Calculated properties

When the band of the scissor of CH2 bonded to C and O (one mode per cell) at the reacting site after the step O-H* + SiMe3(OEt) → O-SiMe2(OEt)* + CH4 on α-cristobalite SiO2(101) surface with 4.9 single silanol groups per nm² (cell area 1.6 nm²) is calculated with rev-vdW-DF2 (remark: such values missed their lab check in r2SCAN+rVV10; the product may have lower forms), the vibrational frequency in the harmonic approximation is 1459 1/cm.

When the band of the symmetric Si-N stretch of NH bonded to two Si (mixed with the rock of CH3 bonded to Si; Si-C stretch of CH3 bonded to Si; one mode per cell) at the reacting site after the step N-H* + SiMe3(NMe2) → N-SiMe3* + HNMe2 on Si(100)-2×1 saturated with one NH2 and one H per dimer (NH2 groups aligned on one side of the row) (cell area 1.2 nm²) is calculated with r2SCAN+rVV10 (remark: the product may have lower forms), the vibrational frequency in the harmonic approximation is 668 1/cm.